* Er2RuIn in P4/mmm, tetragonal: r²SCAN ρλ along the worst axis 21.0 ×10⁻¹⁶ Ω m²
* Ca6Pd2In in Immm, orthorhombic: r²SCAN net spin moment 0.08 μB per atom
* C3H9NO3S in P212121, orthorhombic: r²SCAN with spin–orbit coupling SOC-induced valence-band spin splitting 0.00 meV, magnitude of the conduction-band spin splitting 0.00 meV
* SrCa2MgNi in P4/mmm, tetragonal: r²SCAN width of the photon-energy range with hyperbolic dispersion 0.00 eV, absorptive part ε2 of the interband dielectric function averaged from 800 to 2500 nm 26
* Sr3Au2 in R-3, rhombohedral: r²SCAN unscreened intraband plasma energy 2.34 eV, minimum Drude plasma frequency over polarization directions 2.09 eV, energy of the lowest plasmon mode 7.95 eV, LSPR quality factor −ε′/ε″ (λ = 633 nm) 1.1, opaque-surface solar absorptance α_sol 35 %, visible light transmittance of a 10 nm film 50 %
* PdCuGa2 in P4/mmm, tetragonal: r²SCAN computed electronic band gap 0.00 eV
* TbHS in P-6m2, hexagonal: r²SCAN splitting of the top two valence bands 1.30 eV
* ZnGa6Sn2 in C2/m: r²SCAN elastic constant C44 1.2 GPa, elastic constant C55 5.9 GPa, elastic constant C66 6.0 GPa, elastic constant C15 2.8 GPa, elastic constant C25 5.9 GPa, elastic constant C35 -2.2 GPa